Calculated properties

WNb3C2N2 [Pmm2, #25] by r²SCAN => E_form -0.7 eV/atom
Ti2NbC2N [P3m1, #156] by r²SCAN => E_form -1.2 eV/atom
Mn5Sc [F-43m, #216] by DFT-LDA (remark: not the ground state; doubtful) => E_form 0.0 eV/atom
ordered AgInSe1.5Te0.5 [C2, #5] by MS2 (remark: doubtful: it includes the strain energy of another functional's geometry) => E_form -0.3 eV/atom
ordered Zn1.5Cd0.5OS [C2, #5] by r²SCAN+D3(BJ)-ATM (remark: doubtful: it includes the strain energy of another functional's geometry) => E_form -1.2 eV/atom
AlLiS2 [I-42d, #122] by r²SCAN+D3(BJ) (remark: doubtful: it includes the strain energy of another functional's geometry) => E_form -1.5 eV/atom
Sn2Sc6O [P-3m1, #164] by r²SCAN+rVV10 => E_form -1.2 eV/atom
RbSbTe2 [R-3m, #166] by GGA-PBEsol => E_form -0.5 eV/atom
NbMg2O3 [C2/m, #12] by optB88-vdW (remark: doubtful: it includes the strain energy of another functional's geometry) => E_form -2.5 eV/atom
ordered ScAl0.5Ga0.5 [Fm-3m, #225] by MS2 => E_form -0.5 eV/atom
GaTa2Si [R3m, #160] by AM05 (remark: doubtful: it includes the strain energy of another functional's geometry) => E_form 0.0 eV/atom
ordered Hf0.5Zr0.5CoAs [P-4m2, #115] by GGA-PBEsol => E_form -0.9 eV/atom
CuMo7 [P4/mmm, #123] by HSE (remark: doubtful: it includes the strain energy of another functional's geometry) => E_form 0.2 eV/atom
BeZnCd2S2Se2 [Pm] by PET-OMAD-S (machine-learned potential) => E_form -0.7 eV/atom
CsNaLiTaS4 [I-4] by HSE => E_form -1.3 eV/atom
HgGa4Sb4S [R3m] by r²SCAN => E_form -0.3 eV/atom
CsAg2RhCl6 [R-3] by GGA-PBEsol => E_form -0.9 eV/atom
Rh3Ti5 [Im-3m, #229] by DFT-LDA => E_form -0.6 eV/atom
ordered In3Se1.5S0.5 [Pm, #6] by GGA-PBEsol => E_form -0.4 eV/atom
CuIrBa2 [R3m, #160] by GGA-PBEsol => E_form -0.1 eV/atom
Ti2FeSn3 [Cmmm] by GGA-PBEsol (remark: not the ground state) => E_form -0.2 eV/atom
Zn4ScCa [F-43m, #216] by DFT-LDA => E_form -0.3 eV/atom
Bi2AgRuO6 [R3, #146] by WC (remark: doubtful: it includes the strain energy of another functional's geometry) => E_form -0.9 eV/atom
Sn2Ru2LaY [P4mm, #99] by optB88-vdW (remark: doubtful: it includes the strain energy of another functional's geometry) => E_form -0.5 eV/atom